Computed values

With r²SCAN, we obtain for Sc4Ni2ZnGa (R-3m) (remark: metallic, and in good metals electrons carry most of the heat) a bulk-to-shear modulus ratio of 2.17, a speed of sound (longitudinal) of 5.54 km s⁻¹, a v_t of 2.96 km s⁻¹, an average elastic wave velocity v_m of 3.31 km s⁻¹, a θ_D of 382 K and a κ_ph,min of 0.96 W/(m K).

With r²SCAN, we obtain for Al1 Rh1 Ru1 Si1 (#216) an imaginary part of the interband dielectric function at 0.5 eV of 18, an imaginary part of the interband dielectric function at 0.75 eV of 20, an imaginary part of the interband dielectric function at 1 eV of 23, an imaginary part of the interband dielectric function at 1.25 eV of 22, an imaginary part of the interband dielectric function at 1.5 eV of 19 and an imaginary part of the interband dielectric function at 2 eV of 14.

Calculations on Au1 Bi2 Y1 (#139) with r²SCAN+rVV10 yield a R(450 nm) of 65 %, a R(550 nm) of 67 %, a R(633 nm) of 66 % and a R(650 nm) of 66 %.

With r²SCAN, we obtain for Cs1 Mo2 O8 Pr1 (#49) (remark: elastically unstable) a stiffness matrix element C11 of 88.1 GPa, a stiffness matrix element C12 of 30.4 GPa, a stiffness matrix element C13 of 30.9 GPa, a stiffness matrix element C22 of 48.0 GPa, a stiffness matrix element C23 of 18.8 GPa and a stiffness matrix element C33 of 60.7 GPa.

With r²SCAN, we obtain for ZrTiMn (Imma) an electric field gradient V_zz at Zr of 1.44 ×10²¹ V/m², a quadrupole asymmetry parameter for zirconium of 0.06, a Zr quadrupolar coupling magnitude of 6.12 MHz, a highest-frequency Zr NQR line of 1.83 MHz, an electric field gradient V_zz at Ti of 0.61 ×10²¹ V/m² and a quadrupole asymmetry parameter for titanium of 0.48.

Calculations on Al2 Ru1 (#70) with r²SCAN yield an Al quadrupolar coupling magnitude of 6.98 MHz and a highest-frequency Al NQR line of 2.07 MHz.

Calculations on Y2AuGa2 (C2/m) with r²SCAN yield an Y 4d PDOS at E_F (states/eV/Y atom) of 0.57, an Au 5d PDOS at E_F (states/eV/Au atom) of 0.076, a Ga 4s PDOS at E_F (states/eV/Ga atom) of 0.012 and a Ga 4p PDOS at E_F (states/eV/Ga atom) of 0.28.

With r²SCAN, we obtain for Hf1 Pd2 Zr2 (#127) a hyperbolic bandwidth of 0.00 eV and an average interband dielectric loss factor ε″ over the 800–2500 nm band of 53.

With r²SCAN+rVV10, we obtain for Br12 Hg4 Li3 Rb1 (#155) a formation energy relative to the convex hull of 93 meV atom⁻¹, a cohesive energy per atom of 2.28 eV atom⁻¹, a density ρ of 4.85 g/cm³ and a SOC-corrected formation energy of -0.959 eV atom⁻¹.

With r²SCAN, we obtain for Ag1 Hf1 O6 Te1 (#15) an electron mass 15° off the [101] direction of 1.3 m0, an electron effective mass m_e* along the b direction of 2.7 m0 and an electron mass 17° off the [10−1] direction of 10 m0.

Calculations on Ag1 Ir2 La4 (#166) with r²SCAN+rVV10 yield an imaginary part of the interband dielectric function at 0.5 eV of 62, an imaginary part of the interband dielectric function at 0.75 eV of 41, an imaginary part of the interband dielectric function at 1 eV of 35, an imaginary part of the interband dielectric function at 1.25 eV of 30, an imaginary part of the interband dielectric function at 1.5 eV of 24 and an imaginary part of the interband dielectric function at 2 eV of 12.

With r²SCAN shifted to the HSE06 gap, we obtain for Be1 O6 Sb2 (#136) an ordinary refractive index at 589 nm of 1.95 and a refractive index for 589 nm light polarised parallel to the c-axis of 2.03.